DFT results

crystal	symmetry	functional	formation energy [eV per atom]
monoclinic Cs2Li2ThO4	#12	DFT (LDA)	-2.62
tetragonal LaCuAuGe2	#119	PET-OMat-S (machine-learned potential)	-0.59